Simulation summary

## La3Ta2N6 in I4/mmm
r²SCAN results
shear strain at the peak stress: 20 %
ideal shear strength of the (001) planes along a: 12.06 GPa

## ZrTa2N in P4/nmm
r²SCAN results
shear strain at the peak stress: 30 %
ideal shear strength of the (001) planes along a: 19.68 GPa

## hR24-WB₃ in No. 166
r²SCAN results
shear strain at the peak stress: 18 %
ideal shear strength of the (001) planes along a: 37.8 GPa

## Y15C19 in P4/mnc
r²SCAN results
shear strain at the peak stress: 25 %
ideal shear strength of the (001) planes along a: 12.79 GPa

## tetragonal CeCoSi₃ in No. 107
r²SCAN results
shear strain at the peak stress: 28 %
ideal shear strength of the (001) planes along a: 15.43 GPa